At the r2SCAN level, an O atom (bonded to 2 In and 2 Ga; 3.71 Å from the defect) at an O vacancy holding two H (charge +2; as one H on metal and a hydroxyl; the missing O was bonded to 3 In and 1 Zn; nearest metals In at 1.8 Å, Zn at 2.0 Å, In at 2.4 Å, In at 2.6 Å and Ga at 3.5 Å) in amorphous InGaZnO$_4$ (remark: such values missed their lab check; a learned potential made the glass; includes a lasting rearrangement of the glass) shows an electric quadrupole coupling constant C_Q of the O-17 nucleus of -1.96 MHz and an asymmetry parameter η of the electric field gradient tensor of 0.87.
At the HSE06 on r²SCAN geometries level, an O atom (bonded to 2 In and 2 Zn; 2.97 Å from the defect) at an O vacancy holding one H (charge +1; as H on metal; the missing O was bonded to 2 In and 2 Zn; nearest metals In at 2.1 Å, Zn at 2.2 Å, In at 2.5 Å, Zn at 2.7 Å and Zn at 2.7 Å) in amorphous indium zinc oxide with an atomic In:Zn ratio of 1:3 (remark: such values missed their lab check; a learned potential made the glass) shows an electric quadrupole coupling constant C_Q of the O-17 nucleus of 1.95 MHz.
According to r2SCAN, an O atom (bonded to 3 In at 2.05 to 2.11 Å) in amorphous In-Ga-Zn-O (In:Ga:Zn = 4:2:3) (non-defective cell, melt-quench realization 2) (remark: such values missed their lab check; a learned potential made the glass) has an electric quadrupole coupling constant C_Q of the O-17 nucleus of 5.77 MHz and an asymmetry parameter η of the electric field gradient tensor of 0.35.
According to r2SCAN, an O atom (bonded to 2 In and 2 Zn; 3.37 Å from the defect) at interstitial H (charge -1; as a hydroxyl; nearest metals Zn at 2.4 Å, Zn at 2.4 Å, Zn at 2.5 Å, In at 2.7 Å and In at 3.0 Å) in amorphous In-Zn oxide (In:Zn = 1:1) (remark: such values missed their lab check; a learned potential made the glass; it may ionize in a larger cell; metals trap two of the electrons, and in HSE06 such forms are almost never as stable as charge +1) has an electric quadrupole coupling constant C_Q of the O-17 nucleus of 2.40 MHz and an asymmetry parameter η of the electric field gradient tensor of 0.36.
At the LAK on r²SCAN geometries level, an O atom (bonded to 2 In and 1 Zn at 1.97 to 2.21 Å) in amorphous indium zinc oxide with an atomic In:Zn ratio of 2:1 (non-defective cell, melt-quench realization 2) (remark: such values missed their lab check; a learned potential made the glass) shows an electric quadrupole coupling constant C_Q of the O-17 nucleus of 2.25 MHz.
According to LAK on r²SCAN geometries, an O atom (of a hydroxyl; neighbours Zn at 2.15 Å (which has 5 O), Zn at 2.20 Å (5 O), In at 2.25 Å (5 O), In at 2.61 Å (6 O); H at 0.998 Å; 1.0 Å from the defect) at interstitial H (charge -1; as a hydroxyl; nearest metals Zn at 2.3 Å, Zn at 2.3 Å, Zn at 2.5 Å, In at 2.6 Å and Ga at 2.7 Å) in amorphous In-Ga-Zn-O (In:Ga:Zn = 5:1:6) (remark: such values missed their lab check; a learned potential made the glass; it may ionize in a larger cell; metals trap two of the electrons, and in HSE06 such forms are almost never as stable as charge +1; includes a lasting rearrangement of the glass) has an electric quadrupole coupling constant C_Q of the O-17 nucleus of -4.32 MHz and an asymmetry parameter η of the electric field gradient tensor of 0.51.
According to HSE06 on r²SCAN geometries, an O atom (bonded to 4 In; 2.78 Å from the defect) at an O vacancy holding two H (charge 0; as two H on metals; the missing O was bonded to 1 In and 3 Zn; nearest metals Zn at 1.9 Å, Zn at 2.1 Å, In at 2.1 Å, Zn at 2.8 Å and Zn at 3.3 Å) in amorphous In-Ga-Zn-O (In:Ga:Zn = 3:1:1) (remark: such values missed their lab check; a learned potential made the glass) has an electric quadrupole coupling constant C_Q of the O-17 nucleus of 1.79 MHz.
According to LAK on r²SCAN geometries, an O atom (bonded to 1 In, 1 Ga and 1 Zn; 3.47 Å from the defect) at interstitial H (charge -1; as a hydroxyl; nearest metals Zn at 2.3 Å, Ga at 2.5 Å, Ga at 2.5 Å, Zn at 2.6 Å and Zn at 2.8 Å) in amorphous In-Ga-Zn-O (In:Ga:Zn = 2:1:2) (remark: such values missed their lab check; a learned potential made the glass; metals trap two of the electrons, and in HSE06 such forms are almost never as stable as charge +1) has an electric quadrupole coupling constant C_Q of the O-17 nucleus of 4.97 MHz.
According to r2SCAN, an O atom (bonded to 1 In, 1 Ga and 2 Zn at 2.01 to 2.21 Å) in amorphous In-Ga-Zn-O (In:Ga:Zn = 1:3:6) (non-defective cell, melt-quench realization 4) (remark: such values missed their lab check; a learned potential made the glass) has an electric quadrupole coupling constant C_Q of the O-17 nucleus of -2.26 MHz and an asymmetry parameter η of the electric field gradient tensor of 0.76.
At the HSE06 on r²SCAN geometries level, an O atom (bonded to 4 In; 3.57 Å from the defect) at an O vacancy holding one H (charge +1; as H on metal; the missing O was bonded to 4 In; nearest metals In at 2.2 Å, In at 2.2 Å, In at 2.4 Å, In at 2.6 Å and In at 3.6 Å) in amorphous In$_2$O$_3$ (remark: such values missed their lab check; a learned potential made the glass; includes a lasting rearrangement of the glass) shows an electric quadrupole coupling constant C_Q of the O-17 nucleus of -2.90 MHz.
At the HSE06 on r²SCAN geometries level, an O atom (bonded to 2 Ga; 2.78 Å from the defect) at an O vacancy holding one H (charge +1; as H on metal; the missing O was bonded to 3 Ga; nearest metals Ga at 1.9 Å, Ga at 2.4 Å, Ga at 2.6 Å, Ga at 3.0 Å and Zn at 3.3 Å) in amorphous gallium zinc oxide with an atomic Ga:Zn ratio of 2:1 (remark: such values missed their lab check; a learned potential made the glass; includes a lasting rearrangement of the glass) shows an electric quadrupole coupling constant C_Q of the O-17 nucleus of -5.52 MHz.
According to HSE06 on r²SCAN geometries, an O atom (bonded to 1 Ga and 3 Zn at 1.88 to 2.08 Å) in amorphous In-Ga-Zn-O (In:Ga:Zn = 1:2:1) (non-defective cell, melt-quench realization 1) (remark: such values missed their lab check; a learned potential made the glass) has an electric quadrupole coupling constant C_Q of the O-17 nucleus of -2.54 MHz.